We ran DFT-r2SCAN on a neutral interstitial H atom (H_{i}) in cryolite-type sodium hexafluoroferrate(III) (40-atom supercell) and found that its maximum change in position of a host atom is 0.433 Å.
We ran DFT-r2SCAN on the neutral C self-interstitial (C_{i}) in hexagonal ScYCTe [P63mc] (32-atom supercell) and found that its maximum change in position of a host atom is 0.695 Å.
When the neutral Ta vacancy (V_{Ta}) (site 1 of 3) in orthorhombic Ta-Mo compound Ta3Mo [Pmma] (32-atom supercell) is calculated with DFT-r2SCAN, the maximum change in position of a host atom is 0.142 Å.
We ran DFT-r2SCAN on a neutral interstitial B atom (B_{i}) in tetragonal Ru-Cu-Al compound Ru2CuAl3 [P4/nmm] (24-atom supercell) and found that its maximum change in position of a host atom is 0.426 Å.